Q: What does r²SCAN give for an O atom (bonded to 1 In, 1 Ga and 1 Zn; 2.80 Å from the defect) at an O vacancy (charge 0; the missing O was bonded to 2 In and 1 Ga; nearest metals In at 1.0 Å, In at 2.2 Å, Ga at 2.9 Å, Ga at 3.4 Å and Zn at 3.7 Å) in amorphous InGaZnO$_4$ generated with a cooling rate of 270 K/ps (remark: such values missed their lab check; a learned potential made the glass; the structure isn't a minimum in HSE06)?
A: The ¹⁷O NMR quadrupolar coupling parameter C_Q is 5.32 MHz and the quadrupolar asymmetry parameter η$_Q$ is 0.29.